Pb₂SSe in C2/m was studied in HSE06, where its density equals 7.804 g/cm³, its mean distance to the nearest neighbour equals 3.014 Å, its lattice constant a equals 14.24 Å, its lattice constant b equals 4.291 Å, its lattice constant c equals 7.432 Å and its β of the conventional cell equals 100.0 °. BCFe₂Y₂ in Imma was studied in r²SCAN, where its density equals 5.588 g/cm³, its mean distance to the nearest neighbour equals 2.235 Å, its lattice constant a equals 4.925 Å, its lattice constant b equals 4.926 Å, its lattice constant c equals 15.30 Å and its mean distance from B to its 4 nearest neighbours equals 2.008 Å. Within r²SCAN, TaTi2W3C3 in P3m1 is found to have a density of 12.52 g/cm³, a mean distance to the nearest neighbour of 2.128 Å, a lattice constant a of 3.037 Å, a lattice constant c of 14.35 Å and a mean distance from the Ti site to its 3 nearest neighbours of 2.122 Å. Within r²SCAN, MoZn₆ in Fm3̄m is found to have a density of 7.327 g/cm³, a mean distance to the nearest neighbour of 2.694 Å, a lattice constant a of 7.621 Å and a mean distance from the Mo site to its 12 nearest neighbours of 2.694 Å. Within r²SCAN, ClNaO₄ in I4̄2m is found to have a density of 2.640 g/cm³, a mean distance to the nearest neighbour of 1.616 Å, a lattice constant a of 4.938 Å, a lattice constant c of 6.318 Å and a mean distance from the Na site to its 8 nearest neighbours of 2.531 Å. Experiment gives ClNaO4 (Cmcm) a density of 2.52 g/cm³ (298 K). Within r²SCAN, Ca₃F₃P in P2₁/m is found to have a density of 2.396 g/cm³, a mean distance to the nearest neighbour of 2.300 Å, a lattice constant a of 7.316 Å, a lattice constant b of 4.179 Å, a lattice constant c of 9.638 Å and a β of the conventional cell of 101.6 °. Within HSE06, K₃Rh₃Se₅Te in Cm is found to have a density of 5.559 g/cm³, a mean distance to the nearest neighbour of 2.695 Å, a lattice constant a of 6.711 Å, a lattice constant b of 11.63 Å, a lattice constant c of 7.603 Å and a β of the conventional cell of 107.2 °. Within HSE06, Br₅ITl₂Zr in I4mm is found to have a density of 4.981 g/cm³, a mean distance to the nearest neighbour of 2.825 Å, a lattice constant a of 7.570 Å, a lattice constant c of 11.94 Å and a mean distance from the Tl site to its 12 nearest neighbours of 3.951 Å. Within r²SCAN, LiKSO4 in I-4 is found to have a density of 2.140 g/cm³, a mean distance to the nearest neighbour of 1.725 Å, a lattice constant a of 5.401 Å, a lattice constant c of 7.559 Å and a mean distance from the K site to its 4 nearest neighbours of 2.742 Å. Experiment gives LiKSO4 (P63) a density of 2.393 g/cm³ (293 K). HfO₄Ti in I4̄m2 was studied in r²SCAN, where its density equals 6.325 g/cm³, its mean distance to the nearest neighbour equals 1.982 Å, its lattice constant a equals 3.889 Å and its mean distance from the Hf site to its 6 nearest neighbours equals 2.063 Å. Experiment gives HfO4Ti (Pbcn) a density of 7.21 g/cm³. CrGa₂O₄ in P3̄m1 was studied in r²SCAN+rVV10, where its density equals 5.343 g/cm³, its mean distance to the nearest neighbour equals 1.912 Å, its lattice constant a equals 3.156 Å, its lattice constant c equals 9.205 Å and its mean distance from the O site to its first shell of neighbours equals 1.971 Å. Be₄CdSe₈Zn₃ in P1 was studied in r²SCAN, where its density equals 4.970 g/cm³, its mean distance to the nearest neighbour equals 2.301 Å, its lattice constant a equals 6.342 Å, its lattice constant b equals 6.640 Å, its lattice constant c equals 7.747 Å and its mean distance from Zn to its 4 nearest neighbours equals 2.461 Å. Within PBEsol, CaPd₂ in Imma is found to have a density of 7.148 g/cm³, a mean distance to the nearest neighbour of 2.733 Å, a lattice constant a of 4.429 Å, a lattice constant b of 6.939 Å, a lattice constant c of 7.648 Å and a mean distance from the Pd site to its 10 nearest neighbours of 2.930 Å. Within r²SCAN, BeHg₂Te₄Zn in Pmm2 is found to have a density of 6.787 g/cm³, a mean distance to the nearest neighbour of 2.608 Å, a lattice constant a of 4.373 Å, a lattice constant b of 8.741 Å, a lattice constant c of 6.310 Å and a mean distance from the Be site to its 4 nearest neighbours of 2.504 Å. Within PBEsol, CaAgSbO4 in I-4 is found to have a density of 4.119 g/cm³, a mean distance to the nearest neighbour of 2.005 Å, a lattice constant a of 5.633 Å, a lattice constant c of 8.480 Å and a mean distance from the Sb site to its 4 nearest neighbours of 1.890 Å. Within PBEsol, H₆INa in R3̄m is found to have a density of 1.739 g/cm³, a mean distance to the nearest neighbour of 1.952 Å and a mean distance from the H site to its first shell of neighbours of 1.902 Å. Within r²SCAN, Ta2Mo5 in I4/mmm is found to have a density of 12.29 g/cm³, a mean distance to the nearest neighbour of 2.746 Å, a lattice constant a of 3.182 Å, a lattice constant c of 22.46 Å and a mean distance from the Mo site to its first shell of neighbours of 2.895 Å. Within HSE06, HfS₆V₃ in R3̄ is found to have a density of 4.464 g/cm³, a mean distance to the nearest neighbour of 2.321 Å, a lattice constant a of 9.058 Å, a lattice constant c of 16.45 Å and a mean distance from V to its 9 nearest neighbours of 2.578 Å. Within PBEsol, CrPt₆V₂W₃ in C2/m (remark: not the ground state) is found to have a density of 18.01 g/cm³, a mean distance to the nearest neighbour of 2.674 Å, a lattice constant a of 7.585 Å, a lattice constant b of 8.010 Å, a lattice constant c of 5.993 Å and a β of the conventional cell of 108.2 °. Al₅As₂PSb₂ in Imm2 was studied in HSE06, where its density equals 3.743 g/cm³, its mean distance to the nearest neighbour equals 2.496 Å, its lattice constant a equals 4.124 Å, its lattice constant b equals 4.125 Å, its lattice constant c equals 29.17 Å and its mean distance from the Al site to its 4 nearest neighbours equals 2.528 Å. Within r²SCAN, Au₃LiY₄ in P4/mmm is found to have a density of 8.330 g/cm³, a mean distance to the nearest neighbour of 3.081 Å, a lattice constant a of 3.629 Å, a lattice constant c of 14.43 Å and a mean distance from the Li site to its 8 nearest neighbours of 3.241 Å. Within r²SCAN, AsGa₄PSb₂ in P3m1 is found to have a density of 5.197 g/cm³, a mean distance to the nearest neighbour of 2.493 Å, a lattice constant a of 4.128 Å, a lattice constant c of 13.60 Å and a mean distance from the Ga site to its 4 nearest neighbours of 2.538 Å. Ba₆O₃Se₅Zr in Fmm2 was studied in r²SCAN, where its density equals 4.931 g/cm³, its mean distance to the nearest neighbour equals 2.626 Å, its lattice constant a equals 10.58 Å, its lattice constant b equals 12.40 Å, its lattice constant c equals 13.94 Å and its mean distance from the O site to its first shell of neighbours equals 2.038 Å. Within r²SCAN, C₂InSiTi₄ in P6̄m2 is found to have a density of 5.339 g/cm³, a mean distance to the nearest neighbour of 2.298 Å, a lattice constant a of 3.093 Å, a lattice constant c of 13.45 Å and a mean distance from the In site to its 12 nearest neighbours of 3.054 Å. Within r²SCAN, BaPdGa3 in I4mm is found to have a density of 6.865 g/cm³, a mean distance to the nearest neighbour of 2.754 Å, a lattice constant a of 4.483 Å, a lattice constant c of 10.90 Å and a mean distance from the Pd site to its 5 nearest neighbours of 2.592 Å. Within HSE06, Li2ThGeS4 in P2/m is found to have a density of 4.459 g/cm³, a mean distance to the nearest neighbour of 2.708 Å, a lattice constant a of 6.472 Å, a lattice constant b of 4.002 Å, a lattice constant c of 6.814 Å and a β of the conventional cell of 109.5 °. Within r²SCAN, BiHf₂SbSc₂ in I4mm is found to have a density of 9.250 g/cm³, a mean distance to the nearest neighbour of 2.972 Å, a lattice constant a of 4.183 Å, a lattice constant c of 15.96 Å and a mean distance from the Hf site to its 12 nearest neighbours of 3.161 Å. Td-Se₂W was studied in r²SCAN+D3(BJ), where its density equals 8.942 g/cm³, its mean distance to the nearest neighbour equals 2.540 Å, its lattice constant a equals 3.302 Å, its lattice constant b equals 5.906 Å, its lattice constant c equals 13.02 Å and its shortest distance from W to another atom equals 2.509 Å. Measurements on Se2W (P63/mmc) find a density of 9.2 g/cm³. Within PBEsol, Ag₂S₃Si in Cc (at 8 GPa) is found to have a density of 5.402 g/cm³, a mean distance to the nearest neighbour of 2.197 Å, a shortest distance from S to its first shell of neighbours of 2.056 Å, a longest distance from S to its first shell of neighbours of 3.137 Å and a change in volume of -14.80 %. In experiments on Ag2S3Si (monoclinic, P21/c) at ambient pressure, the density is 4.3988 g/cm³ (calculated from X-ray cell). Mg₃OSSe in Cc was studied in HSE06, where its density equals 2.865 g/cm³, its mean distance to the nearest neighbour equals 2.166 Å, its lattice constant a equals 6.461 Å, its lattice constant b equals 11.67 Å, its lattice constant c equals 6.458 Å and its β of the conventional cell equals 107.8 °. Within HSE06, KRbS in P4/nmm is found to have a density of 2.545 g/cm³, a mean distance to the nearest neighbour of 3.177 Å, a lattice constant a of 5.008 Å, a lattice constant c of 8.150 Å and a mean distance from the K site to its 4 nearest neighbours of 3.144 Å. Within r²SCAN+rVV10, Hf2PdTe3Se3 in R3 is found to have a density of 7.404 g/cm³, a mean distance to the nearest neighbour of 2.635 Å, a lattice constant a of 6.520 Å, a lattice constant c of 19.80 Å and a mean distance from the Hf site to its 6 nearest neighbours of 2.766 Å.